[rev-vdW-DF2] Ge4Te3Se in No. 221 (remark: doubtful: the cell and its end members may not have kept one structure): excess enthalpy over a mechanical mixture of Fm-3m GeTe and Fm-3m GeSe = 23.12 meV/atom